Crystal; Symmetry; Functional; Remark; Result
Ag₂FrRbTe₂; P-3m1, no. 164; r2SCAN meta-GGA; -; direction-averaged hole mass mh (harmonic mean) 0.180 m_e
LiAl2BiO6; R3; r2SCAN+D3(BJ); doubtful; direction-averaged hole mass mh (harmonic mean) 1.856 m_e
Mg2Zn5O7; R3m; r2SCAN+rVV10; -; direction-averaged hole mass mh (harmonic mean) 0.849 m_e
NaSbS₂ (sodium antimony disulfide); R3m, no. 160; TASK; -; direction-averaged hole mass mh (harmonic mean) 0.865 m_e
AlGaN₃Sc; I4mm, no. 107; MN12-L; -; direction-averaged hole mass mh (harmonic mean) 0.400 m_e
BrO₄Sb₃; P4/mmm, no. 123; PBEsol+D3; doubtful: the gap is so narrow that the bands may be inverted; direction-averaged hole mass mh (harmonic mean) 2.490 m_e
Sr₂Nb₂O₇ (strontium pyroniobate); C2/m, no. 12; DFT-LDA; doubtful; direction-averaged hole mass mh (harmonic mean) 1.690 m_e
AlCa₂O₆Ta; R-3, no. 148; r2SCAN meta-GGA; doubtful; direction-averaged hole mass mh (harmonic mean) 2.854 m_e
Al₃As₂Sb; I-4m2, no. 119; DFT (PBEsol); -; "direction-averaged hole mass mh (harmonic mean) 0.207 m_e; isotropic shear modulus μ (Hill approximation) 34.91 GPa; isotropic Young's modulus in the Voigt–Reuss–Hill (VRH) scheme 88.83 GPa; C11 118.9 GPa; C12 27.60 GPa"
Hf₂O₈PbSn; C2, no. 5; r2SCAN meta-GGA; doubtful; direction-averaged hole mass mh (harmonic mean) 2.605 m_e
IrKTe₂; P-3m1, no. 164; DFT (PBEsol); doubtful; direction-averaged hole mass mh (harmonic mean) 1.139 m_e
CaIn2S4; Cccm; r2SCAN+D3(BJ)-ATM; -; direction-averaged hole mass mh (harmonic mean) 0.733 m_e
Na2OsZnC6N6; Fm-3m; TASK; -; "direction-averaged hole mass mh (harmonic mean) 1.658 m_e; 50th-percentile optical transition energy 8.748 eV"
BKMgN₂; I-4m2, no. 119; r2SCAN meta-GGA; doubtful; direction-averaged hole mass mh (harmonic mean) 3.089 m_e
ordered Cd₀.₅Zn₀.₅Al₀.₅In₁.₅O₄; R3m, no. 160; DFT (PBEsol); doubtful; direction-averaged hole mass mh (harmonic mean) 1.287 m_e
Mg₂Pb₃S₄Se; R3m, no. 160; DFT (PBEsol); -; direction-averaged hole mass mh (harmonic mean) 0.759 m_e